DFT results

1. amorphous InGaZnO4 (cooled at 270 K/ps), O atom (bonded to 2 Ga and 1 Zn at 1.81 to 1.98 Å), defect-free, quenched sample 7: HSE06 on r2SCAN geometries (remark: such values missed their lab check; a learned potential made the glass) ¹⁷O NMR quadrupolar coupling parameter C_Q 5.71 MHz